Simulation summary

According to r2SCAN, Sc6AgAl5 in Cmmm has an ε″ (interband, 0.5 eV) of 20, an ε″ (interband, 0.75 eV) of 16, an ε″ (interband, 1 eV) of 19, an ε″ (interband, 1.25 eV) of 27, an ε″ (interband, 1.5 eV) of 31 and an ε″ (interband, 2 eV) of 24.
According to r2SCAN, MgHfPt2Al2 in P-3m1, trigonal has an ε″ (interband, 3 eV) of 11 and an ε″ (interband, 5 eV) of 8.7.
At the r2SCAN level, LaAu4Ge2 in Cmmm, orthorhombic shows an ε″ (interband, 0.5 eV) of 43, an ε″ (interband, 0.75 eV) of 41, an ε″ (interband, 1 eV) of 33, an ε″ (interband, 1.25 eV) of 25, an ε″ (interband, 1.5 eV) of 19 and an ε″ (interband, 2 eV) of 16.
According to r2SCAN, CaZn4Ge2 in P2/m, monoclinic has an ε″ (interband, 3 eV) of 24 and an ε″ (interband, 5 eV) of 5.8.